{"compound": "nitrogen substituting for oxygen in amorphous InGaZnO₄", "system": "on the site of the oxygen atom that had bonds of 1.81, 2.00 and 2.10 Å to Ga, Zn and In, E_F at the bottom of the conduction band, with respect to ½N₂ and ½O₂", "method": "HISS", "remark": "a learned potential made the glass; not checked against measurements, and a related check on crystals missed; a single hole may be bound too weakly; one site in one model", "formation energy at charge 0 [eV]": 4.93}
{"compound": "wz-ZnO with a cation-site Cd concentration of 16.7%", "system": "fully relaxed, one Zn₄₀Cd₈O₄₈ SQS, lowest unconstrained polarization switching pathway found for 48 f.u.", "method": "PBEsol", "remark": "not checked against measurements", "ΔE_sw (switching barrier) [meV per formula unit]": 53.0}